[r²SCAN] extra Ga atom at an interstitial site near the amorphous HfO2/amorphous In3GaZn2O8 interface, 0.0 Å into the amorphous In3GaZn2O8 from interface 2, bonded to 4 O at charge +3, bonded to 1 Ga + 3 O at charge +1 (remark: one site in one model; shallow levels aren't counted; includes a wider rearrangement of the stack): stable charge q between the valence and conduction band edges of a-In3GaZn2O8 = 3 e